Simulation summary

## Ag2MgTe2 (Fdd2)
r²SCAN with spin-orbit coupling results
split-off energy Δ0 at the VBM in r²SCAN: 0.620 eV
VB-edge spin splitting Δv from r2SCAN: 12 meV
linear spin-splitting coefficient at the valence band maximum (r2SCAN): 0.29 eV Å
Rashba contribution to the spin texture at the valence band edge (r2SCAN): 83 %
single-axis spin fraction at the valence band edge in r²SCAN: 87 %